DFT results

formula; symmetry; theory; remark; lattice thermal conductivity in r2SCAN+U at 300 K in the worst direction [W/(m K)]; mean lattice thermal conductivity at 300 K by the Boltzmann equation in r2SCAN+U [W/(m K)]
Mg4VO5; I4/m, No. 87; Boltzmann equation in r2SCAN+U; without scattering by spins; 33.1; 33.58